Within optB88-vdW on rev-vdW-DF2 geometries, an ordered monolayer of the amine C10H6F17N (R-NH2 → RNH2*, R = 1H,1H,2H,2H-perfluorodecyl) on adsorbate-free rutile-type SnO₂(110) (3.11 × 10¹⁴ molecules/cm², 2 per cell) (remark: this kind of calculation missed its lab check; sensitive to the slab's thickness; such changes were mostly too negative) is found to have a work function shift ΔΦ on coating (vacuum-level step, excluding band bending) of -1.38 eV.